transition-state theory on r2SCAN+rVV10 predicts that the reaction O-H* + Ru(EtCp)2 → O-Ru(EtCp)* + EtCpH (Ru(EtCp)2 = bis(ethylcyclopentadienyl)ruthenium) at a full inhibitor layer of (dimethylamino)dimethyl(octyl)silane (bound by SiMe2(nOct)(NMe2) + H* → SiC10H23* + C2H7N; 0.7 per nm²) on methylated a-SiO<sub>2</sub> representing SiOCH, with surface densities of 2.8 nm⁻² for Si-CH<sub>3</sub> and 1.4 nm⁻² for OH (1.45 nm² cell, gas at 10 Pa) (remark: not checked against measurements; one patch of a glass that a learned potential made; the slab may have a lower form; with estimated vibrations) has a log10(net TOF / s⁻¹) at 150 °C, without competing reactions of -26.1, a log10(net TOF / s⁻¹) at 250 °C, without competing reactions of -20.4 and a log10(net TOF / s⁻¹) at 350 °C, without competing reactions of -16.5.
ωB97M-V//ωB97X-D3(BJ) predicts that the gas-phase dissociation CuCl(PMe3) → CuCl + PMe3 (remark: not checked against measurements) has a bond cleavage energy at 0 K of 2.19 eV.
r2SCAN+rVV10 predicts that a free-standing (101) film of 5 cation layers cut from tetragonal (P42/nmc) ZrO2 (indexed on a 3.6 × 3.6 × 5.2 Å cell, at +3% biaxial strain, bare) (remark: this method missed its lab check; it may have no barrier to the lower form; only metastable) has a surface relaxation of the metal-layer spacing d_1,2 compared with the bulk crystal (first layer outermost, mean of both surfaces) of -1.1 % and a surface relaxation of the metal-layer spacing d_2,3 compared with the bulk crystal (first layer outermost, mean of both surfaces) of 0.0 %.
PBEsol (partly with r2SCAN force constants) + T-matrix gives a tungsten-for-aluminum substitution in B3 AlP (charge +1, 2 unpaired electrons) (remark: not checked against measurements; the defect's scattering is probably a little low; a weak resonance can come from the cell's size; leaves out scattering by the defect's spin or reorientation) a resonant frequency of phonon–defect scattering of 2.0 THz.
PBEsol on HSE06 geometries predicts that the complex formed by an indium-for-zinc substitution and a zinc-site vacancy in ZnO (charge 0, spin 1/2, about C1 symmetry, nucleus: Zn with 4 O at 1.93 to 2.00 Å, 2.0 Å from the atom with the most spin) (remark: the isotropic part lacks core polarization) has an isotropic hyperfine coupling constant of ⁶⁷Zn of -13.7 MHz and a ⁶⁷Zn anisotropic hyperfine constant b (A∥ = a + 2b) of -1.88 MHz.
PBE0-D3(BJ)//ωB97X-D3(BJ) predicts that the complex of RuCl3 with SiH3Cl produced in the gas-phase abstraction reaction between RuCl4 and SiH3 (doublet spin state) (remark: not checked against measurements; a ground state's spin is unsure) has a relative enthalpy ΔH at 298 K (isolated reactants taken as zero) of -282.0 kJ/mol.
DFT (r2SCAN) gives Cu on W's site in amorphous W39Si23N38 (mean over sites) (remark: not checked against measurements; a learned potential made the glass) a substitution energy relative to bulk Cu and bulk W of 0.42 eV.
r2SCAN with HSE06 band edges + a hydrogenic model with r2SCAN's band mass predicts that a cadmium-for-gallium substitution in CuAu-I AlGaAs<sub>2</sub> (an ordered alloy) (remark: this method missed its lab check) has a (0/-1) CTL above the VBM of 0.04 eV and a (0/-1) CTL below the CBM of 1.81 eV.
HSE06 on r2SCAN geometries gives an O atom (bonded to 1 In, 2 Ga and 1 Zn; 3.80 Å from the defect) at an O vacancy holding one H (charge +1; as H on metal; the missing O was bonded to 1 In, 1 Ga and 1 Zn; nearest metals In at 1.9 Å, Ga at 2.3 Å, Zn at 2.4 Å, In at 2.8 Å and In at 3.4 Å) in amorphous-phase InGaZnO<sub>4</sub> (remark: such values missed their lab check; a learned potential made the glass) a ¹⁷O quadrupole coupling C_Q (eQV_zz/h) of -2.50 MHz.
ωB97X-D3(BJ) predicts that gaseous InMe2(dmae) (name: (2-dimethylaminoethoxo)dimethylindium) has an indium–carbon distance (centre to ligand) of 2.148 angstrom, an In–O interatomic distance of 2.060 angstrom, an In–N interatomic distance of 2.352 angstrom, a C–In–C valence angle of 130 °, an angle subtended at In by C and N of 104 ° and a smallest C–In–O bond angle of 111 °.
optB88-vdW//rev-vdW-DF2 predicts that the elementary step CH<sub>3</sub>N(C)CH<sub>2</sub>CN(CH)CH<sub>3</sub>* + * → CH<sub>3</sub>N(C)CH<sub>2</sub>C* + CH<sub>3</sub>NCH* on Ni(111) (remark: not checked against measurements) has a reaction energy with each species adsorbed separately of -0.72 eV.
DFT (r2SCAN) gives substitutional Ge on the In site at the (10-10) IDB* in InN (P6<sub>3</sub>mc) (charge +1) (remark: not checked against measurements) a segregation energy at the site closest to the fault plane (negative = bound) of -0.020 eV and an E<sub>seg</sub> at the most stable site near the fault, negative for binding of -0.170 eV.